Simulation summary

crystal	system	method	remark	intrinsic activation energy of the surface step, from the adsorbed reactant [eV]	apparent activation energy relative to the gas-phase reactant [eV]	ΔΔE_TS (covered − clean, each vs. gas phase) [eV]
reaction Ir(C2H4)2(acac)* → Ir(C2H4)2* + acac* on Ir(211) precovered with 7.7 O per nm²	1.82 nm² cell, acac: acetylacetonate	r²SCAN+rVV10//rev-vdW-DF2	the same calculation in rev-vdW-DF2 missed its lab check on clean surfaces' barriers; the barrier may be too high, as the path starts above the reactants' lowest state; only an estimate, as no saddle converged	1.47	-1.25	2.50